DFT results

formula	space group	theory	result
rhombohedral AcB₄Cr₃O₁₂	R32	r2SCAN+U	shortest B–O distance 1.36 angstrom; shortest Cr–O distance 1.93 angstrom; shortest Ac–O distance 2.49 angstrom
monoclinic AcLiPbTe₃	P2₁/m	r2SCAN+rVV10	shortest Li–Te distance 2.78 angstrom; shortest Pb–Te distance 3.16 angstrom; shortest Ac–Te distance 3.36 angstrom
cubic AlAuTi	F4̄3m	DFT (r2SCAN)	shortest Au–Al distance 2.63 angstrom; shortest Ti–Au distance 2.63 angstrom
monoclinic CoCuO₆Te	Pc	r2SCAN+U	shortest Co–O distance 1.90 angstrom; shortest Te–O distance 1.92 angstrom; shortest Cu–O distance 1.94 angstrom
orthorhombic CuMg₃Sn	Pmma	DFT (r2SCAN)	shortest Mg–Cu distance 2.71 angstrom; Sn–Sn nearest-neighbor distance 3.06 angstrom
orthorhombic Y₅Zn₆Zr	Cmmm	DFT (r2SCAN)	shortest Zr–Zn distance 2.94 angstrom; shortest Y–Zn distance 3.00 angstrom
tetragonal HfPt₇Si₂	I4/mmm	DFT (r2SCAN)	shortest Pt–Si distance 2.45 angstrom; shortest Hf–Pt distance 2.82 angstrom
monoclinic AgBr₅In	C2/c	r2SCAN+rVV10	shortest In–Br distance 2.52 angstrom; shortest Ag–Br distance 2.62 angstrom
Y2IrPtSi4	Amm2	DFT (r2SCAN)	shortest Ir–Si distance 2.34 angstrom; shortest Pt–Si distance 2.35 angstrom; shortest Y–Si distance 3.09 angstrom; shortest Y–Pt distance 3.15 angstrom
CoNi14Ga	Amm2	DFT (r2SCAN)	Ni–Ni nearest-neighbor distance 2.45 angstrom; shortest Co–Ni distance 2.46 angstrom; shortest Ni–Ga distance 2.47 angstrom
tetragonal Mg₂SeTe	P4/mmm	DFT (r2SCAN)	shortest Mg–Se distance 2.86 angstrom; shortest Mg–Te distance 2.86 angstrom
monoclinic F₈HgNa₂Pb	P2/m	DFT (r2SCAN)	shortest Hg–F distance 2.04 angstrom; shortest Pb–F distance 2.06 angstrom; shortest Na–F distance 2.27 angstrom